Task: estimate the r2SCAN meta-GGA result for WSiO5 (space group C2/c).
Answer: computed band gap 2.9 eV

Task: estimate the r2SCAN+rVV10 result for TlAuCl4 (space group C2/c, no. 15).
Answer: computed band gap 1.7 eV

Task: estimate the r2SCAN meta-GGA result for Pu2O2S (space group P-3m1).
Answer: computed band gap 0.3 eV

Q: What does r2SCAN meta-GGA give for CuGe2P3 (space group Imm2, no. 44)?
A: The computed band gap is 0.0 eV.
In experiments on CuGe2P3 (phase not stated), the band gap is 0.9 eV (298 K).